Simulation summary

| Compound | Space group | Case | Theory | Remark | Result |
|---|---|---|---|---|---|
| ZrSi2 | #63 | Cd impurity, rich limits from the elemental reference phases or the onset of spontaneous vacancy formation, neglecting secondary compound phases | DFT-r2SCAN | this method missed its lab check | equilibrium Ea for Si-vacancy-assisted diffusion from the ground-state site, Zr-rich 1.42 eV; activation energy for Si-vacancy-mediated diffusion at equilibrium under Si-rich conditions, referenced to the most stable site 2.21 eV |
| IrSi | Pnma | dissolved Cd, rich limits set by the pure elements or spontaneous vacancies, ignoring other compounds | PBEsol on r2SCAN geometries | the same calculation in r2SCAN missed its lab check; this route is in doubt | equilibrium Ea for Si-vacancy-assisted diffusion from the ground-state site, Ir-rich 3.20 eV; activation energy for Si-vacancy-mediated diffusion at equilibrium under Si-rich conditions, referenced to the most stable site 7.14 eV |